r²SCAN predicts that IrIn4I (No. 125) has a formation energy of -0.15 eV/atom.

GGA-PBE predicts that BeTiN2 (No. 33) has a formation energy of -1.20 eV/atom.

r²SCAN predicts that Zr5GeSb3 (No. 63) has a formation energy of -0.78 eV/atom.

Experiment gives Mg2CoH5 (P4/nmm) a formation enthalpy of -215 kJ/mol. r²SCAN predicts that Mg2CoH5 (No. 139) (non-spin-polarized) has a formation energy of -0.24 eV/atom.

r²SCAN gives Rb3As (No. 176) a formation energy of -0.38 eV/atom.

HSE06 predicts that delafossite-type CuTaN2 has a formation energy of -0.63 eV/atom.

r²SCAN gives YCuTeSe (No. 156) a formation energy of -1.25 eV/atom.

r²SCAN gives Ba2CrOsO6 (No. 225) a formation energy of -2.39 eV/atom.